First-principles data

compound & space group & system & method & remark & result \\
\hline
YLuS$_{3}$(110) & Cmcm, No. 63 & 3.6 Å slab & DFT-HSE06 & - & theoretical band gap E$_{g}$ 1.85 eV \\
MnAu$_{8}$Cu$_{2}$(110) & C2/m, No. 12 & 7.7 Å slab & AM05 & doubtful: it includes the strain energy of another functional's geometry & specific surface energy 1.68 J m-2 \\